Simulation summary

Zr2CN (space group P4/mmm, no. 123); RPBE (remark: doubtful: it includes the strain energy of another functional's geometry); formation energy from the elements: -1.30 eV per atom
TiMoN (titanium molybdenum nitride) (space group Imma, no. 74); optB88-vdW (remark: doubtful: it includes the strain energy of another functional's geometry); formation energy from the elements: -0.94 eV per atom
NiAs2 (space group Fm-3m); PW91 (remark: doubtful: it includes the strain energy of another functional's geometry); formation energy from the elements: -0.03 eV per atom
tetragonal LiInO2; MACE-MPA-0 (machine-learned potential); formation energy from the elements: -1.85 eV per atom
HfGeSnSiO8 (space group I-4m2, no. 119); DFT-r2SCAN; formation energy from the elements: -2.40 eV per atom
NaLiZn3Te4 (space group P-43m); WC; formation energy from the elements: -0.47 eV per atom
zinc-blende InSb (space group F-43m, no. 216); MACE-MPA-0+D3(BJ) (machine-learned potential); formation energy from the elements: -0.04 eV per atom; vs experiment: formation enthalpy -30.5 kJ/mol (zincblende, 300 K)
ordered Zn0.75Cd0.25Te (space group P6_3mc, no. 186); MACE-MPA-0 (machine-learned potential); formation energy from the elements: -0.49 eV per atom
α-AgF2 (space group Pbca), sheet, 1 layer; PBEsol+D3(BJ) (remark: doubtful: it includes the strain energy of another functional's geometry); formation energy from the elements: -0.87 eV per atom
ordered Sn0.25Si0.25Ge0.5O2 (space group P2, no. 3); SevenNet-l3i5 (machine-learned potential); formation energy from the elements: -1.79 eV per atom
ordered AlAs0.75P0.25 (space group Pm, no. 6); PET-OMAD-S (machine-learned potential); formation energy from the elements: -0.20 eV per atom
Ge6Se7S5 (space group P1, no. 1); DFT-r2SCAN (remark: doubtful: it includes the strain energy of another functional's geometry); formation energy from the elements: -0.35 eV per atom
YSc2AlN4 (yttrium scandium aluminum nitride) (space group P2/m, no. 10); PET-OMAD-S (machine-learned potential); formation energy from the elements: -1.69 eV per atom
HfVN2 (hafnium vanadium nitride) (space group P-6m2, no. 187); DFT-r2SCAN; formation energy from the elements: -1.37 eV per atom
Sn3ZnO4 (tin zinc oxide) (space group Pmm2, no. 25); MACE-MPA-0+D3(BJ) (machine-learned potential); formation energy from the elements: -1.38 eV per atom
SnPt4Se10 (space group C2/m), sheet, 1 layer; PBE+D3(BJ); formation energy from the elements: -0.24 eV per atom